First-principles data

* MgNiO2 (P4/mmm): r2SCAN+U frequency of the lowest Γ-point optical mode 228 1/cm
* CaPt3O7 (R-3), (0001) surface: r2SCAN surface energy σ 0.25 J m-2
* NdGaO3 (Pnma): HSE06 formation energy per atom -2.76 eV per atom
* cubic VC (100) surface: r2SCAN work function Φ 4.28 eV [experimental value: VC (Fm-3m): work function 3.85 eV (298 K)]